amorphous oxide of In and Ga in the atomic ratio 2:1, O atom (bonded to 3 In and 1 Ga; 3.82 Å from the defect) at an O vacancy (charge 0; the missing O was bonded to 1 In and 2 Ga; nearest metals Ga at 1.7 Å, Ga at 2.0 Å, In at 2.4 Å, In at 2.9 Å and Ga at 3.7 Å) / r²SCAN (remark: not checked against measurements; a learned potential made the glass; it may ionize in a larger cell; with the core hole its sign may differ) / initial-state contribution to the O 1s binding energy shift from the average over O atoms in the defect-free film 0.24 eV / O 1s binding energy shift without final-state effects, relative to the same atom in the absence of the defect 0.26 eV